Q: What does WC give for Pb3SSeTe [P3m1] (remark: doubtful)?
A: The m_e* is 0.13 m0.